DFT results

Calculations on [Te(HO2)2(OH)2(H2O)] in water (distorted square pyramidal, singlet, ligand bound by 2 O, protonated at O ×2; ligand, in any protonation state: peroxide) with ωB97M-V/SMD//B3LYP-D4 with no outer waters yield a Te IAO atomic charge of 2.08 e, a mean q_IAO per HO2 ligand of -0.59 e, an average OH ligand charge (IAO) of -0.47 e, a sum of IAO atomic charges over the coordinated water molecule of 0.05 e and a highest IAO charge on any H atom of 0.422 e.